Computed values

HfN4Ru2V (No. 160) by v2-sregTM → D(E) averaged from about 0.2 eV below to about 0.2 eV above EF 0.357 states/eV per atom, spin polarization ratio near the Fermi energy 99.31 %, maximum spin magnetic moment on a single atom 1.180 μB
Br2I4In2Ti (No. 12) by hybrid DFT (HSE06) → heat of formation -0.90 eV/atom